crystal & symmetry & system & functional & remark & result \\
\hline
hexagonal Mo$_2$CrCN$_2$ & P$\bar{6}$m2, no. 187 & P$_{N}$ center, 1 out of 8 & r2SCAN+rVV10 & - & density of states within about 0.4 eV of the Fermi level 0.378 states/eV per atom; spin polarisation near the Fermi level 34.56 %; net spin moment of the cell 6.6 μB; largest spin moment on one atom 2.197 μB \\
trigonal Al$_2$MoTi$_3$ & P$\bar{3}$m1, no. 164 & - & r2SCAN & - & density of states within about 0.4 eV of the Fermi level 0.509 states/eV per atom \\
monoclinic Al$_4$Cu$_2$Ir$_2$Ru & C2, no. 5 & Co$_{Ru}$ center, 1 out of 4 & LDA & - & density of states within about 0.4 eV of the Fermi level 0.681 states/eV per atom; net spin moment of the cell 0.008 μB; largest spin moment on one atom 0.004 μB \\
TiFe2Al5 & I4/mmm & Ge substituting for Al (13-fold site), 1 in 20 & PBEsol & doubtful: it relaxed to a cell whose proportions differ from the given one's by over 8% & density of states within about 0.4 eV of the Fermi level 0.828 states/eV per atom; spin polarisation near the Fermi level -25.36 %; net spin moment of the cell 4.6 μB; largest spin moment on one atom 0.933 μB \\
monoclinic Bi$_4$Rh & C2/m, no. 12 & Va$_{Rh}$ (q = 0) center, 30 atoms per supercell & vdW-DF-cx & - & density of states within about 0.4 eV of the Fermi level 0.551 states/eV per atom \\
monoclinic W$_2$NbS$_5$Te & Cm, no. 8 & As$_{S}$ center (site 2 of 5), 6.67% As doping & HSEsol & - & density of states within about 0.4 eV of the Fermi level 0.332 states/eV per atom \\
monoclinic Mo$_3$TaS$_4$Te$_4$ & Pm, no. 6 & Bi$_{Te}$ center (site 3 of 4), 1 out of 8 & vdW-DF2 & - & density of states within about 0.4 eV of the Fermi level 0.303 states/eV per atom \\
rhombohedral Co$_7$Ti$_4$Ge$_3$Si$_3$ & R3m, no. 160 & - & HSE06 & - & density of states within about 0.4 eV of the Fermi level 0.601 states/eV per atom \\
rhombohedral ZrLaN$_2$ & R$\bar{3}$m, no. 166 & Va$_{N}$ (q = 0) center, 28 atoms per supercell & r2SCAN & - & density of states within about 0.4 eV of the Fermi level 0.307 states/eV per atom \\
tetragonal AuPd$_2$Cr & P4/mmm, no. 123 & - & AM05 & - & density of states within about 0.4 eV of the Fermi level 0.995 states/eV per atom; spin polarisation near the Fermi level 70.48 %; largest spin moment on one atom 3.216 μB \\
triclinic Zn$_3$Sb$_2$ & P$\bar{1}$, no. 2 & S$_{Sb}$ center (site 2 of 2), 1 out of 12 & vdW-DF3-opt1 & - & density of states within about 0.4 eV of the Fermi level 0.131 states/eV per atom \\
tetragonal GaAgLa$_4$ & P4/mcc, no. 124 & - & r2SCAN & - & density of states within about 0.4 eV of the Fermi level 1.236 states/eV per atom \\